1. a vacancy of O at the 180° domain wall on (11-20) in R3c LiNbO3, the Y wall, charge +2, defect at (0.625, 0.875, 0.25) of the non-polar parent's rhombohedral cell, one defect per 82 Å² of wall: HSE06 on r2SCAN+rVV10 geometries (remark: not checked against measurements; uncorrected for its images' field, which can attract the wall) barrier for the wall to step through the defect (easier direction) 0.159 eV, barrier for the wall to step through the defect (harder direction) 0.296 eV, highest overall climb for the wall to pass the defect (easier direction) 0.394 eV, highest overall climb for the wall to pass the defect (harder direction) 0.425 eV
2. As in place of N at the 180° domain wall on (10-10) in wurtzite AlN, the zigzag inversion boundary IDB*, charge 0, one defect per 185 Å² of wall, wall moving held flat: r2SCAN on r2SCAN+rVV10 geometries (remark: not checked against measurements) barrier for the wall to step through the defect (easier direction) 5.898 eV, barrier for the wall to step through the defect (harder direction) 5.965 eV, highest overall climb for the wall to pass the defect (easier direction) 6.066 eV, highest overall climb for the wall to pass the defect (harder direction) 6.105 eV, barrier for the same area of wall without the defect 6.017 eV
3. Al_Hf + V_O complex at the (010)-plane 180° domain wall in Pca2₁ orthorhombic HfO2, with the tetragonal pattern kept and the polar layers in register, charge +1, defect at (0, 0, 0) and (0.25, -0.25, -0.25) of the non-polar parent's cell, 3-fold O site, one defect per 53 Å² of wall, wall moving with oxygen staying in its cation tetrahedron: PBEsol on r2SCAN+rVV10 geometries (remark: not checked against measurements; uncorrected for its images' field, which can attract the wall) barrier for the wall to step through the defect (easier direction) 0.064 eV, barrier for the wall to step through the defect (harder direction) 0.116 eV, highest overall climb for the wall to pass the defect (easier direction) 0.525 eV, highest overall climb for the wall to pass the defect (harder direction) 0.561 eV
4. Ti_Al at the 180° (11-20) domain wall in wurtzite AlN, the armchair inversion boundary, charge +1, one defect per 107 Å² of wall, wall moving held flat: LDA on r2SCAN+rVV10 geometries (remark: not checked against measurements; uncorrected for its images' field, which can attract the wall) barrier for the wall to step through the defect (easier direction) 1.714 eV, barrier for the wall to step through the defect (harder direction) 1.715 eV, highest overall climb for the wall to pass the defect (easier direction) 2.044 eV, highest overall climb for the wall to pass the defect (harder direction) 2.045 eV
5. N in place of O at the 180° domain wall on (100) in polar orthorhombic (Pca21) Hf0.5Zr0.5O2, with the tetragonal pattern kept and the polar layers in register, cations ordered in planes that alternate along c, charge -1, defect at (0.25, 0.75, 0.25) of the non-polar parent's cell, 3-fold O site, one defect per 51 Å² of wall, wall moving with oxygen staying in its cation tetrahedron: r2SCAN on r2SCAN+rVV10 geometries (remark: not checked against measurements; the fixed cell favours places midway through a step; depends on the cell's width; uncorrected for its images' field, which can attract the wall) barrier for the wall to step through the defect (easier direction) 0.226 eV, barrier for the wall to step through the defect (harder direction) 0.333 eV, highest overall climb for the wall to pass the defect (easier direction) 0.365 eV, highest overall climb for the wall to pass the defect (harder direction) 0.402 eV
6. Sc_Al at the 180° (10-10) domain wall in wurtzite AlN, the zigzag inversion boundary IDB*, charge 0, one defect per 185 Å² of wall, wall moving held flat: r2SCAN+rVV10 (remark: not checked against measurements) barrier for the wall to step through the defect (easier direction) 5.912 eV, barrier for the wall to step through the defect (harder direction) 6.046 eV, highest overall climb for the wall to pass the defect (easier direction) 6.121 eV, highest overall climb for the wall to pass the defect (harder direction) 6.132 eV, barrier for the same area of wall without the defect 6.034 eV
7. Nb_Ta at the 180° (11-20) DW in R3c-LiTaO3, the Y wall, charge 0, defect at (0, 0, 0) of the non-polar parent's rhombohedral cell, one defect per 81 Å² of wall: r2SCAN on r2SCAN+rVV10 geometries (remark: not checked against measurements) barrier for the wall to step through the defect (easier direction) 0.129 eV, barrier for the wall to step through the defect (harder direction) 0.130 eV, highest overall climb for the wall to pass the defect (easier direction) 0.160 eV, highest overall climb for the wall to pass the defect (harder direction) 0.160 eV, barrier for the same area of wall without the defect 0.116 eV
8. Zr_Al at the 180° (10-10) domain wall in wurtzite AlN, the zigzag inversion boundary IDB*, charge +1, one defect per 93 Å² of wall, wall moving held flat: HSE06 on r2SCAN+rVV10 geometries (remark: not checked against measurements; uncorrected for its images' field, which can attract the wall) barrier for the wall to step through the defect (easier direction) 2.786 eV, barrier for the wall to step through the defect (harder direction) 2.786 eV, highest overall climb for the wall to pass the defect (easier direction) 3.137 eV, highest overall climb for the wall to pass the defect (harder direction) 3.155 eV
9. N-site vacancy defect within a 180° ferroelectric domain wall lying in the (10-10) plane of wurtzite GaN, the zigzag inversion boundary IDB*, charge +3, one defect per 99 Å² of wall, wall moving held flat: r2SCAN on r2SCAN+rVV10 geometries (remark: not checked against measurements; uncorrected for its images' field, which can attract the wall) barrier for the wall to step through the defect (easier direction) 2.318 eV, barrier for the wall to step through the defect (harder direction) 3.080 eV, highest overall climb for the wall to pass the defect (easier direction) 3.892 eV, highest overall climb for the wall to pass the defect (harder direction) 3.911 eV
10. O in place of N at the 180° domain wall on (21-30) in wurtzite GaN, an IDB* with a kink every 2½ cells, whose step moves those kinks, charge +1, one defect per 87 Å² of wall: r2SCAN+rVV10 (remark: not checked against measurements; uncorrected for its images' field, which can attract the wall) barrier for the wall to step through the defect (easier direction) 0.965 eV, barrier for the wall to step through the defect (harder direction) 0.966 eV, highest overall climb for the wall to pass the defect (easier direction) 1.336 eV, highest overall climb for the wall to pass the defect (harder direction) 1.368 eV
11. 180° domain wall on (010) in ferroelectric orthorhombic Pca2_1 Hf0.5Zr0.5O2 with F substituted for O at the wall, with the tetragonal pattern reversed and the polar layers in register, which is locally Pbca, cations ordered in planes that alternate along c, charge +1, defect at (0.25, 0.75, 0.25) of the non-polar parent's cell, 3-fold O site, one defect per 53 Å² of wall, wall moving with oxygen crossing the cation plane: LDA on r2SCAN+rVV10 geometries (remark: not checked against measurements; uncorrected for its images' field, which can attract the wall) barrier for the wall to step through the defect (easier direction) 0.804 eV, barrier for the wall to step through the defect (harder direction) 0.872 eV, highest overall climb for the wall to pass the defect (easier direction) 0.866 eV, highest overall climb for the wall to pass the defect (harder direction) 0.872 eV
12. a vacancy of Al at the 180° domain wall on (21-30) in wurtzite AlN, an IDB* with a kink every 2½ cells, whose step moves those kinks, charge -3, one defect per 82 Å² of wall: r2SCAN on r2SCAN+rVV10 geometries (remark: not checked against measurements; a lower path may be missing; uncorrected for its images' field, which can attract the wall) barrier for the wall to step through the defect (easier direction) 0.289 eV, barrier for the wall to step through the defect (harder direction) 0.299 eV, highest overall climb for the wall to pass the defect (easier direction) 1.618 eV, highest overall climb for the wall to pass the defect (harder direction) 1.823 eV
13. Si_Hf + V_O complex at the (010)-plane 180° domain wall in Pca2₁ orthorhombic Hf0.5Zr0.5O2, with the tetragonal pattern reversed and the polar layers in register, which is locally Pbca, cations ordered in planes that alternate along c, charge 0, defect at (0, 0, 0) and (0.25, -0.25, 0.25) of the non-polar parent's cell, 3-fold O site, one defect per 53 Å² of wall, wall moving with oxygen crossing the cation plane: LDA on r2SCAN+rVV10 geometries (remark: not checked against measurements; the defect partly reverses its neighbours; a lower path may be missing; an upper bound) barrier for the wall to step through the defect (easier direction) 0.393 eV, barrier for the wall to step through the defect (harder direction) 0.770 eV, highest overall climb for the wall to pass the defect (easier direction) 1.462 eV, highest overall climb for the wall to pass the defect (harder direction) 1.463 eV
14. B_Al at the 180° (10-10) domain wall in wurtzite AlN, the zigzag inversion boundary IDB*, at +4% biaxial strain across the polar axis, charge 0, one defect per 94 Å² of wall, wall moving held flat: r2SCAN on r2SCAN+rVV10 geometries (remark: not checked against measurements; the path didn't fully converge) barrier for the wall to step through the defect (easier direction) 1.947 eV, barrier for the wall to step through the defect (harder direction) 1.966 eV, highest overall climb for the wall to pass the defect (easier direction) 2.096 eV, highest overall climb for the wall to pass the defect (harder direction) 2.096 eV
15. 180° domain wall on (010) in ferroelectric orthorhombic Pca2_1 HfO2 with Y substituted for Hf at the wall, with the tetragonal pattern reversed and the polar layers in register, which is locally Pbca, at +1% biaxial strain across the polar axis, charge -1, defect at (0, 0, 0) of the non-polar parent's cell, one defect per 53 Å² of wall, wall moving with oxygen crossing the cation plane: r2SCAN+rVV10 (remark: not checked against measurements; uncorrected for its images' field, which can attract the wall) barrier for the wall to step through the defect (easier direction) 0.937 eV, barrier for the wall to step through the defect (harder direction) 0.966 eV, highest overall climb for the wall to pass the defect (easier direction) 0.937 eV, highest overall climb for the wall to pass the defect (harder direction) 0.966 eV
16. Ti in place of Hf at the 180° domain wall on (010) in polar orthorhombic (Pca21) Hf0.5Zr0.5O2, with the tetragonal pattern reversed and the polar layers in register, which is locally Pbca, cations ordered in planes that alternate along c, charge 0, defect at (0, 0, 0) of the non-polar parent's cell, one defect per 53 Å² of wall, wall moving with oxygen crossing the cation plane: LDA on r2SCAN+rVV10 geometries (remark: not checked against measurements) barrier for the wall to step through the defect (easier direction) 0.654 eV, barrier for the wall to step through the defect (harder direction) 0.683 eV, highest overall climb for the wall to pass the defect (easier direction) 0.806 eV, highest overall climb for the wall to pass the defect (harder direction) 0.810 eV, barrier for the same area of wall without the defect 0.766 eV
17. 180° domain wall on (010) in ferroelectric orthorhombic Pca2_1 HfO2 with Zr substituted for Hf at the wall, with the tetragonal pattern kept and the polar layers in register, at +1% biaxial strain across the polar axis, charge 0, defect at (0, 0, 0) of the non-polar parent's cell, one defect per 53 Å² of wall, wall moving with oxygen staying in its cation tetrahedron: HSE06 on r2SCAN+rVV10 geometries (remark: not checked against measurements) barrier for the wall to step through the defect (easier direction) 0.272 eV, barrier for the wall to step through the defect (harder direction) 0.287 eV, highest overall climb for the wall to pass the defect (easier direction) 0.336 eV, highest overall climb for the wall to pass the defect (harder direction) 0.337 eV, barrier for the same area of wall without the defect 0.318 eV
18. tetragonal PbTiO3 with Na replacing Pb at the 180° domain wall on (100), with a and b clamped to SrTiO3, charge -1, defect at (0, 0, 0) of the non-polar parent's cell, one defect per 65 Å² of wall, wall moving held flat: r2SCAN+rVV10 (remark: not checked against measurements; uncorrected for its images' field, which can attract the wall) barrier for the wall to step through the defect (easier direction) 0.267 eV, barrier for the wall to step through the defect (harder direction) 0.361 eV, highest overall climb for the wall to pass the defect (easier direction) 0.422 eV, highest overall climb for the wall to pass the defect (harder direction) 0.423 eV
19. Al_Zr + V_O complex at the (010)-plane 180° domain wall in Pca2₁ orthorhombic ZrO2, with the tetragonal pattern reversed and the polar layers in register, which is locally Pbca, charge +1, defect at (0, 0, 0) and (-0.25, -0.25, 0.25) of the non-polar parent's cell, 3-fold O site, one defect per 54 Å² of wall, wall moving with oxygen crossing the cation plane: PBEsol on r2SCAN+rVV10 geometries (remark: not checked against measurements; uncorrected for its images' field, which can attract the wall) barrier for the wall to step through the defect (easier direction) 0.396 eV, barrier for the wall to step through the defect (harder direction) 0.414 eV, highest overall climb for the wall to pass the defect (easier direction) 0.893 eV, highest overall climb for the wall to pass the defect (harder direction) 0.931 eV
20. Gd in place of Hf paired with a vacancy of O at the 180° domain wall on (010) in polar orthorhombic (Pca21) Hf0.5Zr0.5O2, with the tetragonal pattern reversed and the polar layers in register, which is locally Pbca, cations ordered in planes that alternate along c, charge +1, defect at (0, 0, 0) and (0.25, -0.25, 0.25) of the non-polar parent's cell, 3-fold O site, one defect per 53 Å² of wall, wall moving with oxygen crossing the cation plane: LDA on r2SCAN+rVV10 geometries (remark: not checked against measurements; uncorrected for its images' field, which can attract the wall) barrier for the wall to step through the defect (easier direction) 0.879 eV, barrier for the wall to step through the defect (harder direction) 1.021 eV, highest overall climb for the wall to pass the defect (easier direction) 0.976 eV, highest overall climb for the wall to pass the defect (harder direction) 1.021 eV
21. vacant O site at the 180° domain wall lying in the (100) plane of the polar o-phase (Pca2₁) of HfO2, with the tetragonal pattern reversed and the polar layers in register, charge 0, defect at (0.25, 0.25, 0.25) of the non-polar parent's cell, 4-fold O site, one defect per 51 Å² of wall, wall moving with oxygen crossing the cation plane: r2SCAN on r2SCAN+rVV10 geometries (remark: not checked against measurements) barrier for the wall to step through the defect (easier direction) 0.066 eV, barrier for the wall to step through the defect (harder direction) 0.225 eV, highest overall climb for the wall to pass the defect (easier direction) 0.225 eV, highest overall climb for the wall to pass the defect (harder direction) 0.225 eV, barrier for the same area of wall without the defect 0.090 eV
22. Ta in place of Hf paired with N in place of O at the 180° domain wall on (010) in polar orthorhombic (Pca21) HfO2, with the tetragonal pattern reversed and the polar layers in register, which is locally Pbca, charge 0, defect at (0, 0, 0) and (0.25, -0.25, -0.25) of the non-polar parent's cell, 3-fold O site, one defect per 53 Å² of wall, wall moving with oxygen crossing the cation plane: LDA on r2SCAN+rVV10 geometries (remark: not checked against measurements) barrier for the wall to step through the defect (easier direction) 0.832 eV, barrier for the wall to step through the defect (harder direction) 1.153 eV, highest overall climb for the wall to pass the defect (easier direction) 0.848 eV, highest overall climb for the wall to pass the defect (harder direction) 1.225 eV, barrier for the same area of wall without the defect 0.840 eV
23. C_N at the 180° (10-10) domain wall in wurtzite AlN, the zigzag inversion boundary IDB*, charge -1, one defect per 93 Å² of wall, wall moving held flat: r2SCAN+rVV10 (remark: not checked against measurements; uncorrected for its images' field, which can attract the wall) barrier for the wall to step through the defect (easier direction) 2.927 eV, barrier for the wall to step through the defect (harder direction) 3.026 eV, highest overall climb for the wall to pass the defect (easier direction) 3.169 eV, highest overall climb for the wall to pass the defect (harder direction) 3.193 eV
24. Sc_Ga at the 180° (10-10) domain wall in wurtzite GaN, the zigzag inversion boundary IDB*, charge 0, one defect per 99 Å² of wall, wall moving held flat: r2SCAN on r2SCAN+rVV10 geometries (remark: not checked against measurements) barrier for the wall to step through the defect (easier direction) 3.248 eV, barrier for the wall to step through the defect (harder direction) 3.373 eV, highest overall climb for the wall to pass the defect (easier direction) 3.533 eV, highest overall climb for the wall to pass the defect (harder direction) 3.544 eV, barrier for the same area of wall without the defect 3.418 eV
25. tetragonal PbTiO3 with Nb replacing Ti at the 180° domain wall on (100), with a and b clamped to SrTiO3, charge +1, defect at (0.5, 0.5, 0.5) of the non-polar parent's cell, one defect per 145 Å² of wall, wall moving held flat: PBEsol on r2SCAN+rVV10 geometries (remark: not checked against measurements; uncorrected for its images' field, which can attract the wall) barrier for the wall to step through the defect (easier direction) 0.719 eV, barrier for the wall to step through the defect (harder direction) 0.719 eV, highest overall climb for the wall to pass the defect (easier direction) 0.787 eV, highest overall climb for the wall to pass the defect (harder direction) 0.787 eV
26. O-bound H⁺ at the 180° DW on (010) in o-HfO2 (Pca2_1), with the tetragonal pattern reversed and the polar layers in register, which is locally Pbca, charge +1, defect at (0.25, 0.75, 0.25) of the non-polar parent's cell, 3-fold O site, one defect per 53 Å² of wall, wall moving with oxygen staying in its cation tetrahedron: HSE06 on r2SCAN+rVV10 geometries (remark: not checked against measurements; a lower path may be missing; uncorrected for its images' field, which can attract the wall) barrier for the wall to step through the defect (easier direction) 2.383 eV, barrier for the wall to step through the defect (harder direction) 2.433 eV, highest overall climb for the wall to pass the defect (easier direction) 2.417 eV, highest overall climb for the wall to pass the defect (harder direction) 2.433 eV
27. Si in place of Hf paired with a vacancy of O at the 180° domain wall on (010) in polar orthorhombic (Pca21) HfO2, with the tetragonal pattern reversed and the polar layers in register, which is locally Pbca, charge 0, defect at (0, 0, 0) and (0.25, -0.25, -0.25) of the non-polar parent's cell, 3-fold O site, one defect per 53 Å² of wall, wall moving with oxygen crossing the cation plane: PBEsol on r2SCAN+rVV10 geometries (remark: not checked against measurements; the defect partly reverses its neighbours; a lower path may be missing) barrier for the wall to step through the defect (easier direction) 0.393 eV, barrier for the wall to step through the defect (harder direction) 0.953 eV, highest overall climb for the wall to pass the defect (easier direction) 1.329 eV, highest overall climb for the wall to pass the defect (harder direction) 1.466 eV
28. tetragonal PbTiO3 with Zr replacing Ti at the 180° domain wall on (110), with a and b clamped to SrTiO3, charge 0, defect at (0.5, 0.5, 0.5) of the non-polar parent's cell, one defect per 91 Å² of wall: r2SCAN+rVV10 (remark: not checked against measurements) barrier for the wall to step through the defect (easier direction) 0.113 eV, barrier for the wall to step through the defect (harder direction) 0.113 eV, highest overall climb for the wall to pass the defect (easier direction) 0.428 eV, highest overall climb for the wall to pass the defect (harder direction) 0.428 eV, barrier for the same area of wall without the defect 0.339 eV
29. 180° domain wall on (010) in ferroelectric orthorhombic Pca2_1 HfO2 with W substituted for Hf at the wall, with the tetragonal pattern kept and the polar layers in register, charge +2, defect at (0, 0, 0) of the non-polar parent's cell, one defect per 53 Å² of wall, wall moving with oxygen staying in its cation tetrahedron: r2SCAN+rVV10 (remark: not checked against measurements; uncorrected for its images' field, which can attract the wall) barrier for the wall to step through the defect (easier direction) 0.451 eV, barrier for the wall to step through the defect (harder direction) 0.705 eV, highest overall climb for the wall to pass the defect (easier direction) 0.892 eV, highest overall climb for the wall to pass the defect (harder direction) 0.893 eV
30. 180° domain wall on (010) in ferroelectric orthorhombic Pca2_1 Hf0.5Zr0.5O2 with Ba substituted for Hf at the wall, with the tetragonal pattern reversed and the polar layers in register, which is locally Pbca, cations ordered in planes that alternate along c, charge -2, defect at (0, 0, 0) of the non-polar parent's cell, one defect per 53 Å² of wall, wall moving with oxygen crossing the cation plane: r2SCAN+rVV10 (remark: not checked against measurements; uncorrected for its images' field, which can attract the wall) barrier for the wall to step through the defect (easier direction) 0.612 eV, barrier for the wall to step through the defect (harder direction) 0.758 eV, highest overall climb for the wall to pass the defect (easier direction) 0.909 eV, highest overall climb for the wall to pass the defect (harder direction) 1.055 eV
31. N-bound H⁺ at the 180° (10-10) DW in wz-AlN, the zigzag inversion boundary IDB*, charge +1, one defect per 185 Å² of wall, wall moving held flat: LDA on r2SCAN+rVV10 geometries (remark: not checked against measurements; the path didn't fully converge; uncorrected for its images' field, which can attract the wall) barrier for the wall to step through the defect (easier direction) 4.796 eV, barrier for the wall to step through the defect (harder direction) 5.496 eV, highest overall climb for the wall to pass the defect (easier direction) 6.366 eV, highest overall climb for the wall to pass the defect (harder direction) 6.441 eV
32. Si_Al at the 180° (10-10) domain wall in wurtzite AlN, the zigzag inversion boundary IDB*, charge +1, one defect per 185 Å² of wall, wall moving held flat: HSE06 on r2SCAN+rVV10 geometries (remark: not checked against measurements; uncorrected for its images' field, which can attract the wall) barrier for the wall to step through the defect (easier direction) 6.001 eV, barrier for the wall to step through the defect (harder direction) 6.140 eV, highest overall climb for the wall to pass the defect (easier direction) 6.044 eV, highest overall climb for the wall to pass the defect (harder direction) 6.140 eV